First-principles data

Task: estimate the DFT-r2SCAN result for RaTc2P2 (I4/mmm).
Answer: colour CIELAB (L*) 69, colour CIELAB (a*) 7, colour CIELAB (b*) 11 and colour CIELAB (C*) 13

Q: What does DFT-r2SCAN give for V5MoSb2 (P-4m2)?
A: The quadrupole coupling size (Sb) is 13.7 MHz and the highest NQR line (Sb) is 4.04 MHz.